ωB97X-D3(BJ) predicts that the gas-phase protolysis InCl3 + (CH3)2NNH2 → In(CH3N(CH3)NH)Cl2 + HCl has a In-Cl distance (reacting bond in the first reactant) of 2.28 Å, a In-Cl Mayer bond order (reacting bond in the first reactant) of 1.06, a Hirshfeld charge on the In in the first reactant of 0.67 e, a H-N distance (reacting bond in the second reactant) of 1.01 Å and a H-N Mayer bond order (reacting bond in the second reactant) of 0.99. ωB97X-D3(BJ) predicts that InCl2I + HI → InClI2 + HCl (gas-phase protonolysis) has a In-Cl distance (reacting bond in the first reactant) of 2.29 Å, a In-Cl Mayer bond order (reacting bond in the first reactant) of 1.04, a Hirshfeld charge on the In in the first reactant of 0.58 e, a H-I distance (reacting bond in the second reactant) of 1.61 Å and a H-I Mayer bond order (reacting bond in the second reactant) of 0.99.